First-principles data

an O vacancy with added N near the interface of amorphous Al2O3 on bixbyite In2O3(001) (1.2 Å into the amorphous Al2O3 from interface 1) was studied in r²SCAN (remark: one site in one model; a metastable level in HSE06; includes a wider rearrangement of the stack; the same calculation in HSE06 missed its lab check), where its (+4/+3) charge-transition level measured from the valence-band top of bixbyite In₂O₃ equals 1.22 eV and its (+3/+2) charge-transition level measured from the valence-band top of bixbyite In₂O₃ equals 0.59 eV.